Calculated properties

Crystal, Space group, Functional, Result, experiment
TaPbS₂, P6₃/mmc, r2SCAN+rVV10, density 8.71 g/cm³; energy above competing phases -31 meV/atom; cohesive energy 5.42 eV/atom; states at Fermi level 0.28 per eV per atom, -
MnC3S, C2/m, r2SCAN+rVV10, density 2.76 g/cm³; energy above competing phases 65 meV/atom; cohesive energy 6.31 eV/atom; states at Fermi level 0.00 per eV per atom, -
Ba2HfMoO6, P4/mmm, r2SCAN+U, density 7.60 g/cm³; energy above competing phases 17 meV/atom, -
BaMg₂B₂O₆, Fddd, DFT-r2SCAN, density 3.34 g/cm³; cohesive energy 6.04 eV/atom, -
TbNbO₄ (terbium niobate), C2/m, DFT-r2SCAN, density 6.56 g/cm³; energy above competing phases 252 meV/atom, -
Bi₂O₃ (bismuth oxide), C2/c, r2SCAN+rVV10, density 8.96 g/cm³; energy above competing phases 24 meV/atom; cohesive energy 4.05 eV/atom, "Bi2O3 (monoclinic, P21/c): density = 9200 kg/m³, cohesive energy = 3.573 eV per atom (0 K)"
Ca₂BrClF₂, P4mm, vdW-DF-cx, density 3.56 g/cm³; energy above competing phases 6 meV/atom, -
Fe₂O₃ (ferric oxide), Cmc2₁, r2SCAN+U, density 3.34 g/cm³, "Fe2O3 (hematite, R-3c): density = 5.2 g/cm³ (298 K)"
V₂Mg₃O₅, C2/m, DFT-r2SCAN, density 4.45 g/cm³; cohesive energy 5.54 eV/atom, -
Ce2RhIn8, P4/mmm, DFT-r2SCAN, density 8.02 g/cm³; energy above competing phases -12 meV/atom; cohesive energy 3.53 eV/atom; states at Fermi level 0.51 per eV per atom, -
SnCsAsSe₄, P-1, r2SCAN+rVV10, density 4.72 g/cm³; cohesive energy 3.13 eV/atom, -
Ag₂O (silver oxide), I4₁/amd, DFT-PBE, density 8.10 g/cm³; energy above competing phases 129 meV/atom; cohesive energy 2.69 eV/atom; states at Fermi level 0.29 per eV per atom, "Ag2O (Pn-3m): cohesive energy = 2.92 eV per atom (heats of formation); Ag2O (cubic, Pn-3m): density = 7.2 g/cm³ (298 K)"
TcRb₂OBr₄, P4/mmm, r2SCAN+rVV10, density 4.20 g/cm³; energy above competing phases 100 meV/atom; cohesive energy 3.59 eV/atom, -
AuPdRbCl₄, Pnma, DFT-r2SCAN, density 4.13 g/cm³; energy above competing phases 44 meV/atom; cohesive energy 2.94 eV/atom, -
ZnNiCo3O8, P-1, r2SCAN+U, density 5.41 g/cm³; energy above competing phases 135 meV/atom, -
LaCoO₃ (lanthanum cobaltite), P-1, r2SCAN+U, density 7.11 g/cm³, "LaCoO3 (perovskite, R-3c): density = 7.3 g/cm³ (from unit-cell volume)"